Calculated properties

TbMg2 Laves phase, (11-20) face | r²SCAN | work function: 3.64 eV
trigonal Bi2 La1 Mg2 (space group No. 164), (10-11) face | r²SCAN | work function: 3.05 eV
triclinic Cr6 O11 (space group No. 2), (103) face | r²SCAN | work function: 5.71 eV
HfWSi (space group Pnma), (112) surface | r²SCAN | work function: 4.31 eV
SrIr4B4 (space group P42/n), (100) surface | GGA-PBEsol | work function: 3.26 eV
orthorhombic C2 N1 Ti3 (space group No. 71), (010) face | r²SCAN | work function: 3.69 eV
ZrTa2B6 (space group P6/mmm), (10-12) surface | r²SCAN | work function: 4.12 eV
fluorite protactinium(IV) oxide, (331) face | r²SCAN | work function: 2.26 eV
cubic ordered W0.25Mo0.75 (space group No. 225), (331) face | r²SCAN | work function: 4.24 eV
monoclinic B2 Fe6 Ge1 (space group No. 12), (001) face | r²SCAN | work function: 4.46 eV
tetragonal Ge2 Rh2 Sm1 (space group No. 139), (105) face | r²SCAN | work function: 3.92 eV
orthorhombic Sc2 Si4 Ti3 (space group No. 62), (031) face | r²SCAN | work function: 4.24 eV